Computed values

Task: estimate the GGA-PBEsol result for the (0001) surface of Mo<sub>3</sub>InSe<sub>3</sub> (molybdenum indium selenide) (P6<sub>3</sub>/m) (6.7 Å thick).
Answer: surface energy 1.05 J/m2